DFT results

[PET-OMat-S (machine-learned potential)] Ru2Al7 (P-31m): Hill shear modulus = 41.82 GPa, E_Hill = 112.5 GPa, c11 = 158.1 GPa, c12 = 110.1 GPa, c13 = 73.66 GPa, c33 = 269.8 GPa
[PET-OMAD-S (machine-learned potential)] tetragonal AuNa2H5 (I4mm): Hill shear modulus = 12.48 GPa, E_Hill = 31.01 GPa, c11 = 33.18 GPa, c12 = 13.21 GPa, c13 = 13.27 GPa, c33 = 34.77 GPa
[PBEsol] monoclinic SnMgPb2Te4 (P2/m): Hill shear modulus = 25.37 GPa, E_Hill = 64.33 GPa, Poisson's ratio ν_H in the Hill approximation = 0.268, polycrystalline longitudinal sound velocity = 3.344 km s⁻¹, transverse sound velocity v_t of the polycrystalline aggregate = 1.883 km s⁻¹, Debye temperature (elastic) = 198.6 K
[PET-OMat-S (machine-learned potential)] orthorhombic MgSeO4 (magnesium selenate) (Pmn21): Hill shear modulus = 35.29 GPa, E_Hill = 89.15 GPa, Poisson's ratio ν_H in the Hill approximation = 0.263, polycrystalline longitudinal sound velocity = 5.421 km s⁻¹, transverse sound velocity v_t of the polycrystalline aggregate = 3.073 km s⁻¹, Debye temperature (elastic) = 439.6 K
[PET-MAD-S 1.6 (machine-learned potential)] tetragonal AlCuIr2 (P4mm): Hill shear modulus = 96.49 GPa, E_Hill = 253.2 GPa, c11 = 307.6 GPa, c12 = 172.9 GPa, c13 = 201.5 GPa, c33 = 258.9 GPa
[MACE-MPA-0 (machine-learned potential)] tetragonal Ag2RhIrCa4N2 (I4/mmm): Hill shear modulus = 34.53 GPa, E_Hill = 88.72 GPa, max. Γ phonon freq. (computed cell) = 693.1 cm^-1, mixing energy relative to Ca2RhAgN and Ca2IrAgN in the P4/mmm structure = -8.581 meV/atom, Poisson's ratio ν_H in the Hill approximation = 0.285, polycrystalline longitudinal sound velocity = 4.385 km s⁻¹
[MACE-MPA-0 (machine-learned potential)] tetragonal InPtRh2B (P4/mmm): Hill shear modulus = 52.65 GPa, E_Hill = 144.8 GPa, c11 = 322.8 GPa, c12 = 143.9 GPa, c13 = 117.8 GPa, c33 = 334.4 GPa
[PET-MAD-S 1.6 (machine-learned potential)] RaAs2O6 (P-31m): Hill shear modulus = 54.69 GPa, E_Hill = 140.0 GPa, c11 = 225.2 GPa, c12 = 80.46 GPa, c13 = 60.94 GPa, c33 = 136.6 GPa
[r²SCAN] cubic BiIn4Sb3 (P-43m): Hill shear modulus = 20.86 GPa, E_Hill = 53.62 GPa, max. Γ phonon freq. (computed cell) = 170.0 cm^-1, mixing energy relative to InSb and InBi in the F-43m structure = 3.831 meV/atom, Poisson's ratio ν_H in the Hill approximation = 0.285, polycrystalline longitudinal sound velocity = 3.414 km s⁻¹
[PET-OMat-S (machine-learned potential)] tetragonal NiIr2W (P4/mmm): Hill shear modulus = 126.4 GPa, E_Hill = 332.1 GPa, c11 = 419.4 GPa, c12 = 234.3 GPa, c13 = 232.0 GPa, c33 = 448.1 GPa
[PET-MAD-S 1.6 (machine-learned potential)] cubic Mg4SiGeO8 (F-43m): Hill shear modulus = 116.8 GPa, E_Hill = 285.6 GPa, max. Γ phonon freq. (computed cell) = 779.5 cm^-1, mixing energy relative to Mg2SiO4 and Mg2GeO4 in the Fd-3m structure = 4.324 meV/atom, Poisson's ratio ν_H in the Hill approximation = 0.223, polycrystalline longitudinal sound velocity = 9.063 km s⁻¹
[PET-OMat-S (machine-learned potential)] cubic SnAuHf6 (Pm-3): Hill shear modulus = 68.19 GPa, E_Hill = 172.0 GPa, c11 = 265.1 GPa, c12 = 47.38 GPa, c44 = 49.38 GPa, max. Γ phonon freq. (computed cell) = 207.5 cm^-1